solid Ca(dme)(C5H5)2 (molecular crystal, space group Fdd2, 2 formula units per primitive cell) was studied in r²SCAN+rVV10//rev-vdW-DF2 (remark: the same calculation in rev-vdW-DF2 missed its lab check on differences between like compounds; melting and decomposition are ignored), where its log10 VP (Pa, 25 °C) equals -7.3, its log10 VP (Pa, 150 °C) equals -0.2, its log10 VP (Pa, 200 °C) equals 1.5, its log10 VP (Pa, 250 °C) equals 2.9 and its T_subl at p_sat = 1 Torr equals 493 K.